| crystal | space group | case | method | result |
|---|---|---|---|---|
| tetragonal MnNiPt6 | I4/mmm | - | r²SCAN | DOS near EF (about ±0.2 eV) 0.899 states/eV per atom; spin polarization ratio near the Fermi energy 11.08 %; max. atomic spin moment ms 3.917 Bohr magnetons |
| tetragonal BaLa2O2 | I4/mmm | under biaxial strain of +3% in the (110) plane | optPBE-vdW | DOS near EF (about ±0.2 eV) 1.033 states/eV per atom; E_strained − E_unstrained 10.35 meV/atom; half-trace of the in-plane stress tensor (compression negative) 1.640 GPa |
| tetragonal Ti3Mo4 | I4/mmm | - | r2SCAN+D3(BJ)-ATM+SOC | DOS near EF (about ±0.2 eV) 0.997 states/eV per atom |
| orthorhombic Co6Cu2FeNi | Amm2 | same cell size and shape as Co6Pd2FeNi | GAM | DOS near EF (about ±0.2 eV) 0.955 states/eV per atom; spin polarization ratio near the Fermi energy -69.27 %; max. atomic spin moment ms 2.887 Bohr magnetons |